crystal & case & method & remark & CBM depth below vacuum [eV] \\
\hline
NbMoReS₆ & neutral S monovacancy (next to 2 Nb and 1 Re) in a sheet, 27-atom simulation cell & DFT (r2SCAN) & doubtful & 4.86 \\